DFT results

According to HSE06 on r2SCAN geometries, an O atom (bonded to 1 Ga and 3 Zn; 2.51 Å from the defect) at interstitial H (charge -1; as H on metal; nearest metals Ga at 1.8 Å, Zn at 1.8 Å, Zn at 2.0 Å, Ga at 2.7 Å and In at 3.5 Å) in a-InGaZnO4 model prepared by cooling at 270 K/ps (remark: such values missed their lab check; a learned potential made the glass; usually not the lowest form at this charge) has a quadrupole coupling C_Q of ¹⁷O of -4.13 MHz.